Simulation summary

When monoclinic Ba3RhSe5 (P21, No. 4) is calculated with DFT-r2SCAN, the density is 5.41 g/cm³, the energy above competing phases is 83 meV/atom, the cohesive energy is 4.37 eV/atom and the states at Fermi level is 0.21 per eV per atom. We ran DFT-r2SCAN on tetragonal MnPdGa4 (P42/mmc, No. 131) and found that its density is 7.48 g/cm³, its cohesive energy is 3.40 eV/atom and its states at Fermi level is 0.316 per eV per atom. We ran DFT-r2SCAN on monoclinic BaLa3O3 (Pm, No. 6) and found that its density is 5.49 g/cm³, its energy above competing phases is 37 meV/atom, its cohesive energy is 5.79 eV/atom and its states at Fermi level is 0.22 per eV per atom. When Bi2CuCoO6 (C2/m) is calculated with r²SCAN+U+rVV10, the density is 8.02 g/cm³ and the energy above competing phases is 40 meV/atom. We ran DFT-r2SCAN on MnCo2P (Fm-3m) and found that its density is 7.77 g/cm³, its cohesive energy is 4.35 eV/atom and its states at Fermi level is 0.231 per eV per atom. When orthorhombic MgSnP2 (Pmc21, No. 26) is calculated with DFT-r2SCAN, the density is 3.41 g/cm³ and the cohesive energy is 3.33 eV/atom. When orthorhombic RuNb2O6 (Pbcn, No. 60) is calculated with r²SCAN+U, the density is 6.22 g/cm³ and the energy above competing phases is 27 meV/atom. We ran r²SCAN+U on monoclinic CoF3 (C2/c, No. 15) and found that its density is 4.01 g/cm³. Experimentally, CoF3 (hexagonal, R-3c) has a density of 3.88 g/cm³. When monoclinic PtSn3O5 (C2/c, No. 15) is calculated with r²SCAN+rVV10, the density is 8.87 g/cm³, the energy above competing phases is 61 meV/atom, the cohesive energy is 5.07 eV/atom and the states at Fermi level is 0.08 per eV per atom. We ran DFT-r2SCAN on orthorhombic Ga3Ge2 (Cmmm, No. 65) and found that its density is 5.79 g/cm³, its energy above competing phases is 194 meV/atom, its cohesive energy is 3.06 eV/atom and its states at Fermi level is 0.28 per eV per atom. We ran r²SCAN+U on tetragonal TlWO3 (I41/a, No. 88) and found that its density is 9.78 g/cm³, its energy above competing phases is 40 meV/atom and its states at Fermi level is 0.19 per eV per atom. We ran r²SCAN+rVV10 on orthorhombic ScGa2CrSe6 (Pmn21, No. 31) and found that its density is 4.80 g/cm³, its energy above competing phases is 10 meV/atom and its cohesive energy is 4.07 eV/atom. When Mo2Mn3Si (P63/mmc) is calculated with DFT-r2SCAN, the density is 8.22 g/cm³, the energy above competing phases is 54 meV/atom, the cohesive energy is 4.42 eV/atom and the states at Fermi level is 0.75 per eV per atom. We ran r²SCAN+U on monoclinic ZrTiVO6 (P21/c, No. 14) and found that its density is 4.61 g/cm³ and its energy above competing phases is 22 meV/atom. When WMoN4 (P-6m2) is calculated with DFT-r2SCAN, the density is 9.81 g/cm³ and the cohesive energy is 5.84 eV/atom. When Co7Pt (Fmm2) is calculated with DFT-r2SCAN, the density is 11.09 g/cm³, the energy above competing phases is 47 meV/atom, the cohesive energy is 4.86 eV/atom and the states at Fermi level is 0.78 per eV per atom. We ran r²SCAN+U on orthorhombic AgCuFeCrO4 (Pmc21, No. 26) and found that its density is 6.09 g/cm³ and its energy above competing phases is 29 meV/atom. We ran DFT-r2SCAN on SrTcAs2 (Imm2) and found that its density is 6.21 g/cm³, its energy above competing phases is 87 meV/atom, its cohesive energy is 4.16 eV/atom and its states at Fermi level is 0.33 per eV per atom. When monoclinic Zn2Sc2O5 (Cc, No. 9) is calculated with DFT-r2SCAN, the density is 4.77 g/cm³ and the cohesive energy is 5.61 eV/atom. We ran DFT-r2SCAN on La3V4O12 (Pm) and found that its density is 5.99 g/cm³, its energy above competing phases is 39 meV/atom and its cohesive energy is 6.56 eV/atom. We ran r²SCAN+rVV10 on rhombohedral Hf2PNS (R-3m, No. 166) and found that its density is 8.22 g/cm³, its energy above competing phases is 94 meV/atom and its cohesive energy is 6.62 eV/atom. We ran DFT-r2SCAN on tetragonal FeSe (P42/mnm, No. 136) and found that its density is 5.10 g/cm³, its energy above competing phases is 115 meV/atom and its cohesive energy is 3.89 eV/atom. When FeSe (P4/nmm) is measured, the density is 6.7 g/cm³ (300 K) and the cohesive energy is 707 kJ/mol (heats of formation). When Bi2Sb2Se3 (R-3m) is calculated with optB86b-vdW, the density is 7.21 g/cm³, the energy above competing phases is 4 meV/atom and the states at Fermi level is 0.03 per eV per atom. When cubic LiBC (F-43m, No. 216) is calculated with DFT-r2SCAN, the density is 2.63 g/cm³, the energy above competing phases is 614 meV/atom and the cohesive energy is 4.96 eV/atom. When monoclinic NaSnSiN3 (Cc, No. 9) (NSP calculation) is calculated with r²SCAN+rVV10, the density is 4.59 g/cm³ and the cohesive energy is 4.63 eV/atom. When triclinic Ni3VO5 (P-1, No. 2) is calculated with r²SCAN+U, the density is 5.67 g/cm³ and the energy above competing phases is 82 meV/atom. When YNiBO4 (P21/m) is calculated with r²SCAN+U, the density is 5.16 g/cm³ and the energy above competing phases is 99 meV/atom. When Co5Al (P-62m) is calculated with DFT-r2SCAN, the density is 8.03 g/cm³, the energy above competing phases is 104 meV/atom, the cohesive energy is 4.61 eV/atom and the states at Fermi level is 0.53 per eV per atom. When hexagonal NbMn2AlC2 (P63/mmc, No. 194) is calculated with DFT-r2SCAN, the density is 6.13 g/cm³, the energy above competing phases is 69 meV/atom, the cohesive energy is 5.57 eV/atom and the states at Fermi level is 0.36 per eV per atom. We ran DFT-r2SCAN on TiGe2N4 (R-3) and found that its density is 4.57 g/cm³, its energy above competing phases is 89 meV/atom and its cohesive energy is 5.10 eV/atom. When Pt4Ge (I4/mmm) is calculated with DFT-PBEsol, the density is 17.84 g/cm³ and the states at Fermi level is 0.56 per eV per atom. We ran DFT-r2SCAN on Ca3O2 (Cmcm) and found that its density is 2.50 g/cm³, its energy above competing phases is 34 meV/atom, its cohesive energy is 4.93 eV/atom and its states at Fermi level is 0.23 per eV per atom.